DFT results

[DFT (r2SCAN)] MgHfRhIn (space group P4mm): density of states at the Fermi energy = 0.33 per eV per atom
[r²SCAN + spin-orbit coupling] ThMn4Al8 (space group I4/mmm): magnetocrystalline anisotropy K = -2.76 MJ/m³, magnetocrystalline anisotropy energy = -0.90 meV per magnetic atom
[DFT (r2SCAN)] Y4Ni2Zn3 (space group P2/m) (remark: metallic, and in good metals electrons carry most of the heat): bulk modulus divided by modulus of rigidity = 2.23, longitudinal elastic wave velocity (vl) = 4.23 km/s, speed of sound (transverse waves) = 2.24 km/s, average sound velocity = 2.51 km/s, θ_Debye = 272 K, minimum lattice contribution to the thermal conductivity = 0.65 W/mK
[DFT (r2SCAN)] ZnNbF6 (space group P-1): m(Nb) = 0.49 μ_B
[DFT (r2SCAN)] NbPd6Cu (space group P4/mmm): imaginary part of the interband dielectric function at 3 eV = 20, imaginary part of the interband dielectric function at 5 eV = 5.6
[DFT (r2SCAN)] BaPd2Si (space group P6_3/mmc): average net Bader charge per Ba atom = 1.27 e, average net Bader charge per Pd atom = -0.70 e, average net Bader charge per Si atom = 0.13 e
[DFT (r2SCAN)] MgZr2Cu6 (space group P6/mmm): mean Bader basin volume V_Bader of Mg = 5.9 Å³, mean Bader basin volume V_Bader of Zr = 14.4 Å³, mean Bader basin volume V_Bader of Cu = 16.5 Å³
[r²SCAN+U] KLuNiO3 (space group Cmcm): electron band mass = 8.00 m_0